| Compound | Space group | System | Functional | Remark | Result |
|---|---|---|---|---|---|
| w-Al0.75Sc0.25N with 6.25% Zr and 2.08% compensating vacancies on the cation sublattice | - | stress-free, one quasi-random Al32Sc12Zr3N48 cell, single domain | r2SCAN | not checked against measurements | stiffness tensor element c11 302 GPa; stiffness tensor element c12 150 GPa; stiffness tensor element c13 124 GPa; stiffness tensor element c33 219 GPa; stiffness tensor element c44 105 GPa |
| SiHF3 adsorbed on the Mo(111) surface | - | - | detailed balance with unit sticking on optB88-vdW//rev-vdW-DF2 | the same calculation in rev-vdW-DF2 missed its lab check on binding energies; some starts fell apart, so it may be short-lived | lg(k_des/s⁻¹) at T = 200 °C 11.6; lg(k_des/s⁻¹) at T = 300 °C 12.1; lg(k_des/s⁻¹) at T = 400 °C 12.5 |
| gaseous P4 | - | name: tetraphosphorus | binary-encounter-Bethe (BEB) theory on Hartree-Fock orbitals with an ωB97M-V threshold | not checked against measurements | electron collisional ionisation rate coefficient in a Maxwellian plasma with kT_e = 2 eV 7.9e-16 m³/s; electron collisional ionisation rate coefficient in a Maxwellian plasma with kT_e = 3 eV 5.6e-15 m³/s; electron collisional ionisation rate coefficient in a Maxwellian plasma with kT_e = 5 eV 3e-14 m³/s; electron collisional ionisation rate coefficient in a Maxwellian plasma with kT_e = 10 eV 1.3e-13 m³/s |
| gas-phase reaction SiMe3Cl → SiMe3 + Cl | - | - | CCSD(T)//PBE0-D3(BJ) | - | DH_298 (bond dissociation enthalpy) 486.7 kJ mol⁻¹ |
| a-InGaZnO4 model prepared by cooling at 3 K/ps | - | In atom (bonded to 6 O; 3.48 Å from the defect) at an O vacancy holding one H (charge -1; as H on metal; the missing O was bonded to 2 In and 1 Zn; nearest metals Zn at 1.4 Å, Ga at 1.5 Å, In at 2.4 Å, Zn at 2.9 Å and Zn at 3.5 Å) | r2SCAN | such values missed their lab check, which had only other elements; a learned potential made the glass; metals trap two of the electrons, and in HSE06 such forms are almost never as stable as charge +1 | ¹¹⁵In quadrupolar coupling constant C_Q -127 MHz; quadrupolar asymmetry 0.52 |
| amorphous Zn2SiO4 | - | reaction Zn-O + H2O → Zn-OH + H-O of one molecule with one Zn-O bond, at one 2.09 Å bond picked for a low product, with the attacked Zn bonded to 4 O, and the leaving O to 1 Si and 2 Zn at angles of 97° and 137° to the bond | r²SCAN+rVV10 | a learned potential made the glass; other bonds change too; includes a settling of the glass itself | zero-point vibrational energy correction to the reaction energy (isolated molecule and bare glass as reactants) 0.11 eV |
| gas-phase reaction BH2(SiMe3) → BH2 + SiMe3 | - | - | a collision-limit estimate on PBE0-D3(BJ) | not checked against measurements | upper-limit estimate of log10(k∞ / s⁻¹) at T = 200 °C -20.9; upper-limit estimate of log10(k∞ / s⁻¹) at T = 300 °C -14.2; upper-limit estimate of log10(k∞ / s⁻¹) at T = 400 °C -9.5 |
| a-In–Ga–Zn–O with cation ratio In:Ga:Zn = 2:1:1 | - | In atom (bonded to 5 O; 2.94 Å from the defect) at an O vacancy holding two H (charge +2; as one H on metal and a hydroxyl; the missing O was bonded to 1 In, 1 Ga and 1 Zn; nearest metals Ga at 1.8 Å, Zn at 2.1 Å, In at 2.1 Å, Ga at 3.0 Å and Zn at 3.6 Å) | HSE06 on r²SCAN geometries | such values missed their lab check, which had only other elements; a learned potential made the glass; includes a lasting rearrangement of the glass | ¹¹⁵In quadrupolar coupling constant C_Q -259 MHz |
| gas-phase dissociative ionization e⁻ + ZnCl(acac) → ZnCl⁺ + acac + 2 e⁻ | - | acac: acetylacetonato | r²SCAN-D4//ωB97X-D3(BJ) | not checked against measurements | 0 K thermochemical threshold energy 13.20 eV |
| WCl6 adsorbed on α-cristobalite SiO2(101) with 2.4 –OSi(CH3)3 and 2.4 –OH per nm² | - | coverage 0.61 per nm², intact | r²SCAN+rVV10 | one of several forms of this termination | deformation energy of the substrate 0.02 eV; distortion energy of the adsorbate, E_dist,ads 0.00 eV; interaction energy of the deformed adsorbate and surface -0.52 eV; change in nonlocal dispersion energy on adsorption -0.38 eV |
| the Al vacancy on Al/Zr-terminated L12 Zr3Al(111) | - | ideal cut | RPBE | not checked against measurements | effective formation energy (stoichiometric bulk reference, 300 °C) 0.79 eV |
| silicon | Fd-3m | decohesion at a (100) layer of bismuth atoms substituting for silicon, 1.69 Bi per nm² or 1 per 4 primitive cells of the plane, neutral cell, cut between atomic planes 1.36 Å apart, with Bi on the relaxed surface after cleaving | r2SCAN | may be a surface state | energy to raise an electron from the highest filled state to the vacuum level at the face with Bi 4.73 eV |